Computed values

HSE06+D3(BJ) run on V_O near the interface of amorphous Al2O3 deposited on monolayer MoS2, 5.3 Å into the amorphous Al2O3 from interface 2, at a site bonded to 3 Al (remark: one site in one model) finished: total spin moment in charge state 0 = 0.00 Bohr magnetons, shortest Al-Al distance across the vacancy in charge state 0 = 2.82 Å
r2SCAN run on grain boundary diffusion of Bi along the Σ5 (210)[001] symmetric tilt grain boundary in fcc Cu (remark: this method missed its lab check) finished: Q along [001] (formation + migration) = 1.64 eV, Q along [1-20] (formation + migration) = 1.88 eV
HSE06 run on 2H-MoTe2 (space group P63/mmc, No. 194), Gd incorporated on the Mo sublattice (GdMo) (remark: a charge may not be stable; not checked against measurements; 4f levels left out) finished: (-2/-3) defect level above the top of the valence band = 1.12 eV, (-2/-3) defect level below the bottom of the conduction band = 0.08 eV
r2SCAN+rVV10 on r2SCAN geometries run on free sheet of graphene, one impact of a neutral 50 eV Ar atom, incident along the normal, on a line that passes 0.76 Å from C at the top and 0.86 Å from C at the top, slab at 0 K (remark: not checked against measurements; one trajectory, not a mean) finished: reaction energy for initial slab + free projectile → relaxed slab + outgoing species at rest = 10.64 eV
HSE06 on r2SCAN geometries run on amorphous InGaZnO_x (In/Ga/Zn molar ratio 1/4/1), O atom (bonded to 3 Ga; 2.77 Å from the defect) at an O vacancy holding one H (charge -1; as H on metal; the missing O was bonded to 3 Ga; nearest metals Ga at 1.6 Å, Ga at 1.7 Å, Ga at 2.1 Å, Ga at 3.4 Å and Ga at 3.5 Å) (remark: such values missed their lab check; a learned potential made the glass; metals trap two of the electrons, and in HSE06 such forms are almost never as stable as charge +1) finished: ¹⁷O quadrupole coupling constant (C_Q) = 5.46 MHz
RPBE//rev-vdW-DF2 run on Ni(CH2CHCH2)Cp adsorbed on Ni/Si-terminated NiSi(111) precovered with 2.6 Si per nm², 1.16 nm² cell (remark: the same calculation in rev-vdW-DF2 missed its lab check on clean surfaces; it binds differently on the clean surface) finished: ΔE_ads relative to the clean surface (positive = weaker adsorption) = 0.08 eV
HSE06 on r2SCAN geometries run on cubic In2O3 (space group Ia-3) in which P replaces 3.12% of the In atoms (9.5×10²⁰ cm⁻³), periodic array of neutral dopants, site beside 6 O, at the undoped r2SCAN lattice, site symmetry 2, no spin-orbit coupling (remark: not checked against measurements) finished: height of the Fermi level above the conduction band bottom in the undoped crystal with the same free-electron density and a uniform neutralising background = 1.783 eV
rev-vdW-DF2//r2SCAN+rVV10 run on clean phosphorus-terminated silicon (001) surface, 2×1, neutral Te atom on Si's site, 2.36 nm² cell (remark: r2SCAN+rVV10 missed its lab check) finished: segregation energy from the ninth to the second atomic layer, negative if favourable = -1.19 eV, E(layer 3, between dimer rows) − E(layer 9) = -0.29 eV, E_seg, 9th → 3rd layer, under a dimer row (negative if favorable) = -0.08 eV, segregation energy from the ninth to the fourth atomic layer (under a dimer row), negative if favourable = 0.23 eV, segregation energy from the ninth to the sixth atomic layer, negative if favourable = -0.01 eV
PBE0-D3(BJ) on r2SCAN+rVV10 geometries run on vitreous HfSiO4, reaction Hf-O + H2S → Hf-SH + H-O of one molecule with one Hf-O bond, at one 2 Å bond picked for a low transition state, with the attacked Hf bonded to 6 O, and the leaving O to 1 Si and 1 Hf at an angle of 164° to the bond (remark: the same calculation in r2SCAN+rVV10 missed its lab check on reaction energies; a learned potential made the glass; other bonds change too; the search is unsure in glasses with a metal; the attacked bond doesn't fully break) finished: energy of reaction from the separated gas molecule and glass, negative when energetically favored = -0.73 eV
r2SCAN on HSE06 geometries run on MgO, H at an interstitial site next to Ti incorporated on the Mg sublattice (H(i)–Ti(Mg)), charge 0, spin 1/2, about Cs symmetry, nucleus: O with 1 H at 2.01 Å, 5 Mg at 2.01 to 2.26 Å and 1 Ti at 2.15 Å, 2.15 Å from the atom with the most spin, mean of 2 alike finished: quadrupolar coupling constant χ of oxygen-17 = 1.72 MHz, N↑ − N↓ in the atom's Voronoi cell = 0.012 electrons
PBEsol ΔSCF on r2SCAN+rVV10 geometries run on 2×1-reconstructed Si(100) slab with both atoms of every dimer singly F-terminated, C atom (in CF2; bonded to 2 F, and to 2 Si of the surface) of reacted CF2 (inserted into a surface Si-Si bond), coverage 0.85 per nm² (remark: not checked against measurements; other products may be lower) finished: C 1s chemical shift referenced to the carbon atom bonded to 2 F in the free CF2 molecule = -4.52 eV
r2SCAN+rVV10 run on α-cristobalite SiO2(101) at a hydroxyl coverage of 4.9 nm⁻² (one OH per silanol Si), reaction Zn-O-H* + InMe3 → Zn-O-InMe2* + CH4 (next cycle's ligand exchange; following O-H* + ZnMe2 → O-ZnMe* + CH4 and then O-ZnMe* + H2O → O-Zn(OH)* + CH4; the grafted Zn is bonded to one O and one OH of the surface), 1.63 nm² cell (remark: not checked against measurements; other bonds change too) finished: reaction energy with reactants and products at infinite separation = -1.72 eV, energy change on going from infinitely separated reactants to surface-bound products, before any desorb = -1.85 eV, volatile by-product desorption energy = 0.13 eV
r2SCAN run on Fe segregant at the coincidence interface between Mo(110) and β-Si3N4(0001), substituting on the most open Mo site, one solute atom per 1.05 nm², matched at 15:2 surface cells, rotated by 19.5°, Si3N4 strained by 3.6% and 1.5% (remark: not checked against measurements; an idealized interface, with no sites tried inside the Si3N4) finished: segregation energy from substitutional solution in bulk molybdenum (negative when the solute is bound) = -0.31 eV
r2SCAN+rVV10//rev-vdW-DF2 run on the reaction Ti(N(CH3)2)2Cl2* + Si* → Ti(N(CH3)2)2Cl* + SiCl* on Si/Ti-terminated C54-TiSi2(131) (axes a < b < c) (remark: the same calculation in rev-vdW-DF2 missed its lab check; the saddle has no imaginary mode on a rigid slab; the barrier may be too low, as DFT didn't follow the whole path) finished: E_TS − E_IS, with the reactants adsorbed separately as the initial state = 1.44 eV
PBEsol ΔSCF on HSE06 geometries run on SiO2 on 3C-SiC(001), O atom (bonded to 2 Si at 1.61 Å with an angle of 139°; 5.4 Å into the amorphous SiO2 from the interface) in a stack (remark: atoms' shifts narrowly missed their lab check; one small model of the interface) finished: O 1s chemical shift from the average binding energy in the bulk-like region of the amorphous SiO2 = -0.16 eV, initial-state shift ΔE_B of the O 1s level relative to its mean in the interior of the amorphous SiO2 = -0.15 eV, final-state contribution to the O 1s core-level shift relative to the mean line inside the amorphous SiO2 = -0.01 eV
r2SCAN-D4/SMD//B3LYP-D4 with 12 explicit outer waters run on loss of H⁺ from the neutral complex [Cr(C6H5O7)(H2O)3] to give [Cr(C6H5O7)(OH)(H2O)2]⁻ in water, ligand, in any protonation state: citrate (remark: the same calculation in ωB97M-V/SMD missed its lab check; the method's mean absolute error on like measurements is 2.6 log units) finished: acidity constant pK_a at 25 °C = 5.8